Q: What does WC give for LaZr2Ir2 in I4/mmm?
A: The theoretical band gap is 0.00 eV.

Q: What does LDA+SOC give for CsCuS in Cmcm (+2.4% uniaxial strain along [010])?
A: The theoretical band gap is 1.53 eV.